Calculated properties

We ran r2SCAN+rVV10 on a t-HfO2 (112) slab in vacuum (P42/nmc, 8 cation layers) (indexing cell 3.6 × 3.6 × 5.2 Å, biaxial strain: +3%, adsorbates: none) (remark: not checked against measurements; the film left that phase as it relaxed, and what it became depends on the search) and found that its mean QTAIM charge of the cations in cation plane 1 from the surface (top and bottom averaged) is 2.56 e, its mean QTAIM charge of the cations in cation plane 2 from the surface (top and bottom averaged) is 2.64 e, its mean QTAIM charge of the cations in cation plane 3 from the surface (top and bottom averaged) is 2.66 e and its mean QTAIM charge of the cations in cation plane 4 from the surface (top and bottom averaged) is 2.67 e.

When a t-Hf0.5Zr0.5O2 (001) slab in vacuum (P42/nmc, 6 cation layers) (indexed on a 3.6 × 3.6 × 5.2 Å cell, Hf and Zr in alternate planes, with 1 × (3 O replaced by 2 N) on each face per 26 Å² cell) is calculated with r2SCAN+rVV10 (remark: not checked against measurements; the film left that phase as it relaxed, and what it became depends on the search), the mean QTAIM charge of the cations in cation plane 1 from the surface (top and bottom averaged) is 2.46 e, the mean QTAIM charge of the cations in cation plane 2 from the surface (top and bottom averaged) is 2.57 e and the mean QTAIM charge of the cations in cation plane 3 from the surface (top and bottom averaged) is 2.67 e.

When a freestanding ZrO2 membrane with (100) faces and 5 cation layers, derived from the antipolar orthorhombic Pbca polymorph (bare slab, Miller indices for a 10.1 × 5.3 × 5.1 Å cell) is calculated with r2SCAN+rVV10 (remark: not checked against measurements; it may have no barrier to the lower form; only metastable), the layer-averaged cation Bader charge (cation layer 1, numbered from the side with the higher vacuum level) is 2.58 e, the layer-averaged cation Bader charge (cation layer 2, numbered from the side with the higher vacuum level) is 2.67 e, the layer-averaged cation Bader charge (cation layer 3, numbered from the side with the higher vacuum level) is 2.67 e, the layer-averaged cation Bader charge (cation layer 4, numbered from the side with the higher vacuum level) is 2.67 e and the layer-averaged cation Bader charge (cation layer 5, numbered from the side with the higher vacuum level) is 2.60 e.

When a free-standing (001)-cut slab of Pbca TiO2 (brookite) containing 6 layers of metal atoms (indices based on a 9.2 × 5.4 × 5.1 Å unit cell, F substituted for 1 O per 50 Å² on each face, 2 F per O removed) is calculated with r2SCAN+rVV10 (remark: not checked against measurements), the mean QTAIM charge of the cations in cation plane 1 from the surface (top and bottom averaged) is 2.31 e, the mean QTAIM charge of the cations in cation plane 2 from the surface (top and bottom averaged) is 2.34 e and the mean QTAIM charge of the cations in cation plane 3 from the surface (top and bottom averaged) is 2.35 e.

We ran r2SCAN+rVV10 on a free-standing (100) film of 4 cation layers cut from rutile (P42/mnm) GeO2 (bare) (remark: not checked against measurements) and found that its mean QTAIM charge of the cations in cation plane 1 from the surface (top and bottom averaged) is 2.45 e and its mean QTAIM charge of the cations in cation plane 2 from the surface (top and bottom averaged) is 2.58 e.

We ran r2SCAN+rVV10 on a free-standing (0001) film of 4 cation layers cut from wurtzite (P63mc) ZnO (bare, faces named by its polarization as cut) (remark: not checked against measurements; the film left that phase as it relaxed, and what it became depends on the search) and found that its cation Bader charge averaged over cation layer 1 (layer 1 at the positive polar face) is 1.27 e, its cation Bader charge averaged over cation layer 2 (layer 1 at the positive polar face) is 1.28 e, its cation Bader charge averaged over cation layer 3 (layer 1 at the positive polar face) is 1.28 e and its cation Bader charge averaged over cation layer 4 (layer 1 at the positive polar face) is 1.27 e.

We ran r2SCAN+rVV10 on the 8-cation-layer free-standing (100) slab of NaCl-type AlN (Fm-3m) (unpassivated) (remark: not checked against measurements) and found that its mean QTAIM charge of the cations in cation plane 1 from the surface (top and bottom averaged) is 2.44 e, its mean QTAIM charge of the cations in cation plane 2 from the surface (top and bottom averaged) is 2.47 e, its mean QTAIM charge of the cations in cation plane 3 from the surface (top and bottom averaged) is 2.47 e and its mean QTAIM charge of the cations in cation plane 4 from the surface (top and bottom averaged) is 2.47 e.

We ran r2SCAN+rVV10 on a free-standing (-201) film of 10 cation layers cut from θ (C2/m) Al2O3 (indexed on a 11.8 × 2.9 × 5.6 Å cell, bare) (remark: not checked against measurements) and found that its mean QTAIM charge of the cations in cation plane 1 from the surface (top and bottom averaged) is 2.49 e, its mean QTAIM charge of the cations in cation plane 2 from the surface (top and bottom averaged) is 2.50 e, its mean QTAIM charge of the cations in cation plane 3 from the surface (top and bottom averaged) is 2.50 e, its mean QTAIM charge of the cations in cation plane 4 from the surface (top and bottom averaged) is 2.50 e and its mean QTAIM charge of the cations in cation plane 5 from the surface (top and bottom averaged) is 2.50 e.